Simulation summary

r²SCAN gives Hf2Mo2SeTe7 in Pm a computed energy band gap of 0.0 eV.